First-principles data

With r2SCAN, we obtain for tetragonal BaCr2P2 (I4/mmm) a bulk modulus B0 of 61 GPa.

With r2SCAN, we obtain for Pt5Si3 (C2/m) a bulk modulus B0 of 163 GPa.